Simulation summary

## Mg2Cd3S2Se3 (010) surface (space group #8), film thickness 6.3 Å
MS-B86bl results
calculated lowest direct bandgap: 2.490 eV

## LaAgOSe (100) surface (space group #129), film thickness 4.1 Å
r2SCAN+D4 results
calculated lowest direct bandgap: 1.493 eV